Calculated properties

| Compound | Space group | Case | Theory | CBM depth below vacuum [eV] |
|---|---|---|---|---|
| yttrium molybdenum nitride (YMoN₃) | P2₁/m, no. 11 | (010) surface, 3.6 Å film | DFT (r2SCAN) | 2.72 |